1. CdAlAsSe (R3m), (01-18) surface: r²SCAN surface energy γ 0.58 J m-2